| formula | system | method | remark | change in adsorption energy from the clean surface (positive if weaker) [eV] |
|---|---|---|---|---|
| Ru(dmbd)(CO)3 adsorbed on Ru(10-15) precovered with 5.9 CO per nm² | 1.69 nm² cell, dmbd: 2,3-dimethylbutadiene | RPBE//rev-vdW-DF2 | the same calculation in rev-vdW-DF2 missed its lab check on clean surfaces; it may split as it lands | 1.59 |